Formula & System & Functional & Remark & ¹⁷O quadrupole coupling constant (C_Q) [MHz] \\
\hline
amorphous Ga2O3 & O atom (bonded to 3 Ga; 3.27 Å from the defect) at an O vacancy holding two H (charge 0; as two H on metals; the missing O was bonded to 4 Ga; nearest metals Ga at 1.8 Å, Ga at 2.1 Å, Ga at 2.2 Å, Ga at 2.3 Å and Ga at 3.2 Å) & HSE06 on r²SCAN geometries & such values missed their lab check; a learned potential made the glass & 5.68 \\